Calculated properties

hybrid DFT (HSE06) predicts that Cs<sub>2</sub>BaNb<sub>2</sub>O<sub>7</sub> [C2/m] has a theoretical band gap of 3.42 eV.
r2SCAN+rVV10 gives a neutral Se-site vacancy in MnNb<sub>3</sub>Se<sub>6</sub> [P6<sub>3</sub>22] (Se-rich chemical potentials) a defect formation energy of 3.57 eV.